Simulation summary

compound	case	functional	remark	result
wurtzite AlN with Zn on 25% of the cation sites and Ge on 25% of the cation sites	stress-free, one quasi-random Al24Zn12Ge12N48 cell, lowest unconstrained path found for polarization reversal in 48 formula units	r2SCAN+rVV10	not checked against measurements	polarization switching barrier 104.3 meV per formula unit
Mg/Hf co-substituted wurtzite AlN with cation-site fractions of 8.33% Mg and 8.33% Hf	(0001) epitaxial film, biaxial strain of +1%, alloy modelled by one Al40Mg4Hf4N48 SQS, spatially uniform P reversal passing through hexagonal BN-like layers	r2SCAN+rVV10	not checked against measurements	polarization switching barrier 255.2 meV per formula unit; energy of the switched state referenced to the as-built state, dopants staying on the same sites 3.0 meV per formula unit; half of the polarisation reversal 2P_s along the c-axis 118.8 μC/cm2
Zn/Hf co-substituted wurtzite GaN with cation-site fractions of 8.33% Zn and 8.33% Hf	(0001) film, in-plane biaxial strain 0%, a single quasi-random Ga40Zn4Hf4N48 configuration, best (lowest) unconstrained path found for reversing P in 48 f.u.	r2SCAN+rVV10	not checked against measurements	polarization switching barrier 103.8 meV per formula unit
polar orthorhombic (Pca21) HfO2 with Y on 6.25% of the cation sites, Gd on 6.25% of the cation sites and compensating vacancies on 3.12% of the O sites	stress-free, one quasi-random Hf28Y2Gd2O62 cell, uniform polarization reversal through the tetragonal structure	DFT-r2SCAN	not checked against measurements	polarization switching barrier 44.8 meV per formula unit; energy of the switched state referenced to the as-built state, dopants staying on the same sites 37.2 meV per formula unit; half of the polarisation reversal 2P_s along the c-axis 36.9 μC/cm2